* Mg5ZnO6 [C2/m]: RPBE (remark: doubtful: it includes the strain energy of another functional's geometry) formation energy -2.4 eV atom⁻¹